First-principles data

| Compound | System | Theory | Remark | Result |
|---|---|---|---|---|
| P(NMe2)3 adsorbed on α-cristobalite SiO2(101) with 4.9 single silanols per nm² | adsorbed as the whole molecule, 0.61 per square nanometre | r2SCAN+rVV10 | this method missed its lab check | adsorption energy, negative when adsorption is favourable -0.99 eV |
| amorphous oxide with a metal composition of In:Ga:Zn = 1:2:1 | O atom (bonded to 3 Ga; 3.87 Å from the defect) at an O vacancy (charge 0; the missing O was bonded to 3 In; nearest metals In at 1.8 Å, In at 2.0 Å, In at 2.6 Å, Ga at 3.4 Å and Ga at 4.0 Å) | LAK on r2SCAN geometries | such values missed their lab check; a learned potential made the glass; includes a lasting rearrangement of the glass | C_Q (e²qQ/h) of ¹⁷O 5.60 MHz |